Q: What does PBEsol give for Ba3CaZn4Sn4 in C2/m?
A: The D(E) averaged from about 0.4 eV below to about 0.4 eV above EF is 0.360 states/eV per atom.

Q: What does PBEsol give for a neutral Ag-on-Mg antisite (next to 7 Ag, 6 Mg and 1 Sn) in Mg4Ag3Sn in R-3m (32-atom cell)?
A: The D(E) averaged from about 0.4 eV below to about 0.4 eV above EF is 0.281 states/eV per atom.

Q: What does OFR2 give for gamma-titanium aluminide in P4/mmm, No. 123?
A: The D(E) averaged from about 0.4 eV below to about 0.4 eV above EF is 0.854 states/eV per atom.

Q: What does PBEsol give for cubic SnS2 (tin disulfide) in Fm-3m, No. 225?
A: The D(E) averaged from about 0.4 eV below to about 0.4 eV above EF is 0.872 states/eV per atom.

Q: What does BEEF-vdW give for Sr3Ag8Sn in Cm?
A: The D(E) averaged from about 0.4 eV below to about 0.4 eV above EF is 0.422 states/eV per atom.

Q: What does PBEsol give for tetragonal FeCoPd2P2 in P-4m2, No. 115?
A: The D(E) averaged from about 0.4 eV below to about 0.4 eV above EF is 0.628 states/eV per atom.

Q: What does PBEsol give for orthorhombic RuPd2Pt6 in Immm, No. 71 (remark: doubtful)?
A: The D(E) averaged from about 0.4 eV below to about 0.4 eV above EF is 1.517 states/eV per atom, the largest local spin magnetic moment μ_spin is 0.735 Bohr magnetons and the energy relative to the composition-weighted average of RuPt8 and RuPd8 in their I4/mmm forms is -13.49 meV atom⁻¹.

Q: What does r²SCAN+SOC give for Ta incorporated on the Mg sublattice in hexagonal magnesium diboride (on 1 of 18 sublattice sites)?
A: The D(E) averaged from about 0.4 eV below to about 0.4 eV above EF is 0.198 states/eV per atom.

Q: What does PBEsol give for In substituting for Zn (4-fold site) in Ba2Au4AgZn3 in C222 (1 in 9)?
A: The D(E) averaged from about 0.4 eV below to about 0.4 eV above EF is 0.433 states/eV per atom.

Task: estimate the PBEsol result for a neutral Li interstitial defect in rhombohedral CaB2NbO6 in R-3, No. 148 (simulation box of 40 atoms).
Answer: D(E) averaged from about 0.4 eV below to about 0.4 eV above EF 0.621 states/eV per atom

Q: What does HISS give for I substituting for Se in 2H-NbSe2 in P63/mmc (1 in 16) (remark: doubtful: the cells may differ in a second way, such as a distortion that only some of them made, so their differences needn't come from the stated change)?
A: The D(E) averaged from about 0.4 eV below to about 0.4 eV above EF is 0.399 states/eV per atom.

Q: What does r2SCAN give for Cu incorporated on the Au sublattice in hexagonal Mg3Au in P63cm, No. 185 (on 1 of 6 sublattice sites)?
A: The D(E) averaged from about 0.4 eV below to about 0.4 eV above EF is 0.296 states/eV per atom.

Q: What does HSE06 give for O incorporated on the C sublattice (next to 3 Nb and 3 Ti) in rhombohedral TiNb3C2N2 in R3m, No. 160 (on 1 of 8 sublattice sites)?
A: The D(E) averaged from about 0.4 eV below to about 0.4 eV above EF is 0.245 states/eV per atom.

Task: estimate the r²SCAN-L result for Sn incorporated on the In sublattice in Cu3Au-type Ni3In (on 1 of 8 sublattice sites).
Answer: D(E) averaged from about 0.4 eV below to about 0.4 eV above EF 0.902 states/eV per atom, spin polarization around the Fermi energy -33.79 %, total spin magnetic moment of the cell 5.474 Bohr magnetons and largest local spin magnetic moment μ_spin 0.268 Bohr magnetons

Q: What does PBEsol give for tetragonal Zr4RuRh in P4/mmm, No. 123?
A: The D(E) averaged from about 0.4 eV below to about 0.4 eV above EF is 0.863 states/eV per atom.

Task: estimate the OFR2 result for tetragonal La2Mn3RhP4 in P-4m2, No. 115.
Answer: D(E) averaged from about 0.4 eV below to about 0.4 eV above EF 0.804 states/eV per atom

Q: What does LDA give for AlB2-type YB2 in P6/mmm?
A: The D(E) averaged from about 0.4 eV below to about 0.4 eV above EF is 0.345 states/eV per atom.

Task: estimate the LDA result for Sc incorporated on the Yb sublattice in trigonal YbNiAl in P31m, No. 157 (on 1 of 9 sublattice sites) (remark: doubtful: it relaxed to a cell whose proportions differ from the given one's by over 8%).
Answer: D(E) averaged from about 0.4 eV below to about 0.4 eV above EF 2.644 states/eV per atom

Q: What does HSE06 give for a neutral Y monovacancy (13-fold site) in hexagonal Y8Ni in P-62m, No. 189 (simulation box of 27 atoms)?
A: The D(E) averaged from about 0.4 eV below to about 0.4 eV above EF is 1.058 states/eV per atom.

Task: estimate the HSE06 result for a neutral Ni-on-Pt antisite in La3Pt2NiIn3 in P31m (27-atom cell).
Answer: D(E) averaged from about 0.4 eV below to about 0.4 eV above EF 0.552 states/eV per atom

Q: What does PBEsol+SOC give for trigonal Ta3Si5C8 in P3m1, No. 156?
A: The D(E) averaged from about 0.4 eV below to about 0.4 eV above EF is 0.312 states/eV per atom.

Q: What does LDA give for monoclinic TiNbCo2Si2 in Cm, No. 8?
A: The D(E) averaged from about 0.4 eV below to about 0.4 eV above EF is 0.623 states/eV per atom.

Task: estimate the PBEsol result for neutral Sr on the La site in orthorhombic SrLaTi2O6 in Pmn21, No. 31 (simulation box of 40 atoms).
Answer: D(E) averaged from about 0.4 eV below to about 0.4 eV above EF 0.240 states/eV per atom

Q: What does HSE06 give for Br incorporated on the C sublattice in Mo2GaC MAX phase (on 1 of 8 sublattice sites)?
A: The D(E) averaged from about 0.4 eV below to about 0.4 eV above EF is 0.371 states/eV per atom.